DFT results

According to HSE, Co_Ga in beta-gallium sesquioxide (charge +1, spin 1/2, on the Ga site with 6 O at a mean 2.00 Å, about Cs symmetry, nucleus: O with 1 Co at 1.84 Å and 2 Ga at 1.88 Å, 1.84 Å from the atom with the most spin) has a p-orbital spin population in the atom's PAW sphere of 0.053 electrons.
At the r²SCAN level, a random hcp Ru0.833Pt0.167 alloy shows a cell parameter a of 2.719 Å, a lattice constant c of 4.306 Å, a mean d(Pt-Pt) of 2.743 Å, an average Pt-Ru bond length of 2.713 Å and a mean d(Ru-Ru) of 2.682 Å.
At the r²SCAN ΔSCF level, a Zn atom (neighbours O at 1.93, 2.04, 2.12 and 2.15 Å; H at 1.77 Å; nearest metal Zn at 2.66 Å; 1.77 Å from the defect) at interstitial H (charge -1; as H on metal; nearest metals Zn at 1.8 Å, Zn at 1.9 Å, In at 2.1 Å, Zn at 2.9 Å and Zn at 3.0 Å) in amorphous In-Zn oxide (In:Zn = 1:3) (remark: not checked against measurements; a learned potential made the glass; usually not the lowest form at this charge; without the cell's charged background, about 0.2 eV higher per unit of positive charge) shows a Zn 2p core-level shift (CLS) from the mean Zn binding energy in the pristine film of -0.09 eV.
According to r²SCAN with half a core hole, an O atom (neighbours Ga at 1.84 Å (which has 4 O), Ga at 1.84 Å (4 O), In at 2.18 Å (5 O)) in amorphous InGaZnO4 with a low mass density of 4.75 g cm⁻³ (defect-free quenched configuration #2, spectral broadening 1 eV, measured ZnO peak used as the energy calibration standard) (remark: such values missed their lab check; a learned potential made the glass) has a X-ray absorption onset E_onset at the O K edge (0.25 Mb criterion) of 532.10 eV, a center of mass of the O K-edge XAS spectrum between 528 and 548 eV of 539.20 eV, a photon energy of the 1st of 2 absorption maxima at the oxygen K edge of 538.0 eV and an absorption peak position E_peak at the O K edge (peak 2 of 2) of 540.9 eV.
At the ωB97X-D3(BJ) level, the reactant complex of the gas-phase ligand exchange Ni(tmeda)Cl2 + AlH3 → NiH(tmeda)Cl + AlH2Cl (triplet; tmeda: tetramethylethylenediamine) shows a relative entropy at 298 K and 1 bar (vs. separated reactants) of -148.6 J/(mol K), a Σq_Hirshfeld (atoms of reactant 1) of 0.34 e and a sum of atomic spin populations over the first reactant of 2.00.
At the RPBE//rev-vdW-DF2 level, Cp(ads) → cyclo[CCHCHCHCH](ads) + H(ads) on the Si-terminated (110) surface of Mo3Si shows an energy barrier for the surface reaction from the adsorbed initial state of 1.08 eV.
At the r²SCAN+rVV10 level, a surface O atom (bonded to Si, and to Al of the adsorbate; 0.3 Å below the adsorbate-free surface's top heavy atom) beside the adsorbed product of the step O-AlMe(OiPr)* + H2O → O-Al(OH)(OiPr)* + CH4 (earlier: AlMe2(OiPr) monomer binds at O-H and loses Me as CH4) on α-cristobalite SiO2(101) slab with single (Q3) silanols at a coverage of 4.9 nm⁻² (at a coverage of 0.61/nm²) (remark: the product may have lower forms) shows a d_O-Si of 1.59 Å and a substrate–adsorbate bond distance d(O–Al) of 1.72 Å.
According to RPBE//rev-vdW-DF2, the reaction Ir(acac)* → Ir(CH3C(O)CC(CH3)O)* + H* on Ir(111) (acac: acetylacetonate) has an energy barrier for the surface reaction from the adsorbed initial state of 1.09 eV.
According to RPBE on r²SCAN+rVV10 geometries, one Cd atom on free-standing graphene with a 21.8° tilt boundary of pentagons and heptagons (remark: the same calculation in r2SCAN+rVV10 missed its lab check) has a binding strength at the deepest site, measured from the isolated atom (positive if bound) of -0.11 eV, a transition-state energy relative to the isolated atom, for passage through the sheet of 9.73 eV, an energy relative to an adatom on the pristine sheet at its deepest site of 0.00 eV and an energy at the top of the pass-through path measured from the adatom state on the pristine monolayer of 9.62 eV.
At the r²SCAN level, the 14 O atoms (those within 4 Å of the defect) at an O vacancy holding one H (charge -1; as H on metal; the missing O was bonded to 1 In and 2 Ga; nearest metals Ga at 1.7 Å, In at 1.8 Å, Ga at 2.3 Å, Ga at 3.2 Å and Ga at 3.3 Å) in non-crystalline In–Ga–Zn oxide with [In]:[Ga]:[Zn] = 1:4:1 (remark: not checked against measurements; a learned potential made the glass; metals trap two of the electrons, and in HSE06 such forms are almost never as stable as charge +1; without the cell's charged background, about 0.2 eV higher per unit of positive charge) shows a mean O 1s binding energy shift in the initial-state approximation, relative to the same atoms without the defect of -0.05 eV.
According to transition-state theory on r²SCAN-D4//PBE0-D3(BJ), the gas-phase reaction SnH3(nPr) → SnH2 + C3H8 (remark: not checked against measurements) has a log10(k∞/s⁻¹) at 200 °C of -8.9, a log10(k∞/s⁻¹) at 300 °C of -5.0 and a log10(k∞/s⁻¹) at 400 °C of -2.2.
According to r²SCAN+rVV10//rev-vdW-DF2, adsorbed Si(CH3)(N(C(CH3)(NCH3))(CH3)) on the Co(0001) surface (remark: the same calculation in rev-vdW-DF2 missed its lab check) has a ΔE_f [CH4(g)/NH3(g)/SiH4(g)/H2(g) reference] of 2.94 eV.